DFT results

## adsorbed Mo(PF) on Mo(110)
rev-vdW-DF2 results
remark: some starts fell apart, so it may be short-lived
net Bader charge on the adsorbate: -0.65 e
work function change on adsorption (one adsorbate per 1.12 nm²): -0.07 eV
highest harmonic wavenumber of the adsorbate: 688 cm-1

## gas-phase reaction Hf(MeCp)2(CH3)2 + HOSiH2OSiH2OH → Hf(OSiH2OSiH2OH)(MeCp)(CH3)2 + MeCpH, second reactant: a molecular model of a pair of neighbouring silanols; surface modeled: silica; MeCpH: 1-methylcyclopentadiene
r2SCAN-D4//ωB97X-D3(BJ) results
remark: not checked against measurements; a proton relay through the neighboring OH wasn't searched, and can be far lower; another of the model's groups binds in the highest saddle, which may lie too low; part of the path wasn't followed, so the barrier may be higher
activation enthalpy at 298 K (from separated reactants, singlet path): 27.6 kJ/mol

## isolated slab with 6 metal-atom layers built from bulk ferroelectric Pca21 ZrO2 in the (001) orientation, polar c direction, ε_∥ = +1.5% (biaxial), both faces bare, their signs taken from the polarization as cut
r2SCAN+rVV10 results
remark: not checked against measurements
energy of the equally strained crystal that it was cut from relative to the bulk monoclinic (P21/c) phase without strain: 55.2 meV per cation

## Al2O3 (space group R-3c), cleavage on the (0001) plane, corundum-type structure
r2SCAN results
remark: this method missed its lab check; leaves out plastic flow and lattice trapping
Griffith mode-I fracture toughness: 1.30 MPa m^0.5

## ordered Sc0.125Al0.875N (space group Cm), Zn(Al) defect, chemically ordered alloy, host site 2a with 4-fold N coordination, d_avg = 1.91 Å, in the growth limit that most favors the defect, μ_Zn = 0 eV and μ_Al = -2.23 eV vs. the elements
r2SCAN with HSE06 band edges + a polaron self-interaction correction results
remark: the host itself is unstable; the chemical potentials are unsure; not checked against measurements
formation energy with Fermi level at valence band top (charge 0): 2.29 eV

## gas-phase reaction SeHF → SeH + F
ωB97M-V//PBE0-D3(BJ) results
bond dissociation enthalpy at 298 K: 321.2 kJ/mol
Gibbs energy of reaction at 298 K and 1 bar: 288 kJ/mol
Gibbs energy of reaction at 500 K and 1 bar: 265 kJ/mol
Gibbs energy of reaction at 700 K and 1 bar: 241 kJ/mol

## oxygen vacancy (V_O) in amorphous indium gallium oxide with In:Ga = 1:1
r2SCAN results
remark: a learned potential made the glass; not checked against measurements; the RPA puts such levels lower in energy
standard deviation over samples of the transition level (+2/0, between each charge's most stable site): 0.11 eV

## GaP (space group F-43m), Cd on Ga's site at the antiphase boundary on (110), after sliding sideways from the ideal structure, charge -1
PBEsol on rescaled r2SCAN geometries (VASP) results
remark: not checked against measurements; the reference site may not be converged
segregation energy (on the site nearest the fault plane, negative if bound): 0.179 eV
segregation energy (on the lowest site near the fault, negative if bound): -0.151 eV